DFT results

rev-vdW-DF2+SOC run on BaSrNiF6 (space group P3m1) (remark: doubtful: it includes the strain energy of another functional's geometry) finished: E_mix (ref. Ba2NiF6 and Sr2NiF6, both P-3m1) = 12.48 meV atom⁻¹